Calculated properties

Compound; Space group; Case; Method; Remark; Direction-averaged hole mass m_h (harmonic mean) [mₑ]
BaSrZr2O6; P4/mmm; +1% biaxial strain in the (001) plane; DFT (PBEsol); doubtful; 1.262
KLaHf2O6; Amm2; -; AM05; doubtful; 1.401
Ga2PF; R3m; -; DFT (PBE); -; 0.118
ZrTiN2O; Cm; at 20 GPa; DFT (PBEsol); -; 0.818
HfSiO4; R-3m; +1.5% biaxial strain in the (0001) plane; DFT (PBE); doubtful; 1.886
Bi2Te2Se; -; sheet; DFT (PBEsol); -; 0.302
LiI; P63mc; -0.75% biaxial strain in the (0001) plane; GLLB-SC; -; 0.984
AgBiSeTe; R3m; -; PBE+D3(BJ); -; 0.257
MgGeO2; P4mm; at 3 GPa; rev-vdW-DF2; -; 1.012
InGa3N4; P3m1; -3% uniaxial strain along [0001]; PBE+D3(BJ); -; 0.454
Sr3FeIrO6; R-3c; -; DFT (PBEsol); doubtful: the gap is so narrow that the bands may be inverted; 1.825
GeSi7C8; Pm; on the lattice of SnSi7C8; DFT (PBEsol); -; 0.639